Simulation summary

r2SCAN on HSE06 geometries gives As<sub>O</sub> in corundum (Al<sub>2</sub>O<sub>3</sub>) (charge 0, spin 1/2, about C2 symmetry, nucleus: O with 4 Al at 1.85 to 1.95 Å, 2.96 Å from the atom with the most spin, mean of 2 alike) a ¹⁷O nuclear quadrupole coupling e²Qq/h of -2.55 MHz and an atomic spin population (Voronoi partitioning) of 0.017 electrons. r2SCAN on HSE06 geometries gives Si on Hf's site next to interstitial N in monoclinic HfO2 (space group P21/c) (charge 0, spin 1/2, about C1 symmetry, nucleus: O with 1 N at 1.33 Å and 2 Hf at 2.14 to 2.15 Å, 1.33 Å from the atom with the most spin) (remark: this charge is never the stable one; the sign means little, as η is near 1) a ¹⁷O nuclear quadrupole coupling e²Qq/h of -10.9 MHz. r2SCAN on HSE06 geometries predicts that Ga on Ti's site in rutile TiO2 (space group P42/mnm) (charge 0, spin 1/2, about C1 symmetry, nucleus: O with 3 Ti at 1.93 to 2.02 Å, 2.75 Å from the atom with the most spin, mean of 2 alike) has a ¹⁷O nuclear quadrupole coupling e²Qq/h of 1.40 MHz and an atomic spin population (Voronoi partitioning) of 0.035 electrons. DD-PBE0 on HSE06 geometries gives the Cu<sub>i</sub>–N<sub>O</sub> pair in quartz (SiO<sub>2</sub>) (space group P3<sub>2</sub>21, #154) (charge +2, spin 1, about C1 symmetry, nucleus: O with 2 Si at 1.63 to 1.67 Å, 3.46 Å from the atom with the most spin) (remark: the sign means little, as η is near 1) a ¹⁷O nuclear quadrupole coupling e²Qq/h of -4.85 MHz. r2SCAN on HSE06 geometries predicts that O on N's site in BN (space group F-43m) (charge 0, spin 1/2, about Td symmetry, nucleus: O with 4 B at 1.65 Å, part of the defect, 1.65 Å from the atom with the most spin) (remark: this charge is never the stable one; may not be the lowest state of this charge; not fully relaxed; the cell is far too small for this state) has a ¹⁷O nuclear quadrupole coupling e²Qq/h of 0.00 MHz and an atomic spin population (Voronoi partitioning) of 0.016 electrons. r2SCAN on HSE06 geometries gives Mg on Ga's site in beta-Ga2O3 (space group C2/m) (charge +1, spin 1, on the Ga site with 6 O at a mean 2.00 Å, about C1 symmetry, nucleus: O with 3 Ga at 1.90 to 2.05 Å, 4.64 Å from the atom with the most spin) a ¹⁷O nuclear quadrupole coupling e²Qq/h of -1.87 MHz and an atomic spin population (Voronoi partitioning) of 0.366 electrons. r2SCAN on HSE06 geometries gives B<sub>Si</sub> in zircon-type HfSiO<sub>4</sub> (charge +1, spin 1, about C2v symmetry, nucleus: O with 1 Si at 1.63 Å and 2 Hf at 2.07 to 2.39 Å, 2.82 Å from the atom with the most spin, mean of 2 alike) (remark: a lower, rearranged state exists; the sign means little, as η is near 1) a ¹⁷O nuclear quadrupole coupling e²Qq/h of 2.62 MHz. r2SCAN on HSE06 geometries predicts that N<sub>O</sub> in monoclinic ZrO<sub>2</sub> (charge 0, spin 1/2, on the O site with 3 Zr at a mean 2.09 Å, about C1 symmetry, nucleus: O with 3 Zr at 2.04 to 2.17 Å, 2.79 Å from the atom with the most spin) (remark: this charge is never the stable one; the sign means little, as η is near 1) has a ¹⁷O nuclear quadrupole coupling e²Qq/h of -0.82 MHz. r2SCAN on HSE06 geometries gives Vac<sub>Zn</sub> in InGaZnO<sub>4</sub> (indium gallium zinc oxide) (space group P2/m, #10) (Ga and Zn ordered in rows, charge +1, spin 1/2, about C1 symmetry, nucleus: O with 2 Ga at 1.82 to 1.99 Å and 1 Zn at 1.92 Å, 2.93 Å from the atom with the most spin) (remark: the state is in doubt) a ¹⁷O nuclear quadrupole coupling e²Qq/h of 3.39 MHz and an atomic spin population (Voronoi partitioning) of 0.027 electrons. r2SCAN on HSE06 geometries predicts that Cu<sub>Hf</sub> in ordered Hf<sub>0.5</sub>Zr<sub>0.5</sub>O<sub>2</sub> (space group Pc, #7) (polar orthorhombic phase, Hf and Zr in alternate (001) planes, charge 0, spin 3/2, about C1 symmetry, nucleus: O with 1 Cu at 1.98 Å, 1 Hf at 2.12 Å and 2 Zr at 2.14 to 2.27 Å, 1.98 Å from the atom with the most spin) (remark: a lower, rearranged state exists) has a ¹⁷O nuclear quadrupole coupling e²Qq/h of -3.19 MHz and an atomic spin population (Voronoi partitioning) of 0.189 electrons.